According to PBE+D3, Cs$_{2}$BaPbCl$_{6}$ (space group P4/mmm, no. 123) has a hole eff. mass (directional harmonic avg.) of 0.349 m0.
At the AM05 level, ordered Hf$_{0.5}$Zr$_{0.5}$O$_{2}$ (space group R$\bar{3}$m, no. 166) (at 3 GPa) shows a CBM effective mass of 0.81 m0.
At the DFT-PBE level, ordered Si$_{2.5}$Ge$_{0.5}$N$_{4}$ (space group Pm, no. 6) (under biaxial strain of +3% in the (001) plane) shows a unit-cell edge length a of 7.950 Å, a unit-cell parameter b of 3.043 Å, a c of 7.676 Å, a density of 3.394 g cm⁻³, a mean nearest-neighbor separation of 1.761 Å and a shortest N–X distance (X in the first shell) of 1.727 Å.
In the lab, unstrained ZnO (phase not stated) shows a band gap of 3.2 eV (near room temperature). According to GW (G0W0@LDA), rock-salt ZnO (space group Fm-3m) (+1.6% biaxial strain in the (001) plane) has a calculated electronic band gap of 2.46 eV.
According to DFT-PBE, KMgSb (space group P4/nmm, no. 129) (under biaxial strain of -3% in the (110) plane) has a calculated minimum direct energy gap of 1.294 eV.
According to PET-MAD-S 1.6 (machine-learned potential), ordered Sc$_{0.8}$Ga$_{0.2}$N (space group R$\bar{3}$m, no. 166) (remark: without LO-TO splitting) has a top zone-centre optical mode of 693 cm-1.
At the DFT-PBE level, ordered K$_{0.5}$Na$_{0.5}$Cl (space group P$\bar{3}$m1, no. 164) (under biaxial strain of -0.75% in the (0001) plane) shows a calculated minimum direct energy gap of 4.920 eV.
At the DFT-r2SCAN level, CoNi$_{3}$Si$_{4}$ (space group R3, no. 146) (lattice parameters set to PtNi$_{3}$Si$_{4}$ values) shows a N(E) within ~0.2 eV of E$_{F}$ of 0.379 states/eV per atom.